Simulation summary

When a Cl-on-O substitution (ClO) (site 4 of 5) in La2Si2O7 (space group P21/m) (1 in every 28 substituted) is calculated with optB88-vdW, the total magnetization of the cell is 1 μB and the highest spin magnetic moment among all atomic sites is 0.280 μB.